First-principles data

| formula | system | method | remark | electric quadrupole coupling constant C_Q of the O-17 nucleus [MHz] |
|---|---|---|---|---|
| amorphous InGaZnO4 | O atom (bonded to 1 In, 1 Ga and 1 Zn; 3.63 Å from the defect) at interstitial H (charge -1; as H on metal; nearest metals Zn at 1.7 Å, Ga at 1.8 Å, Zn at 2.7 Å, Ga at 2.9 Å and Zn at 3.0 Å) | LAK on r²SCAN geometries | such values missed their lab check; a learned potential made the glass; usually not the lowest form at this charge; the sign means little, as η is near 1 | -5.05 |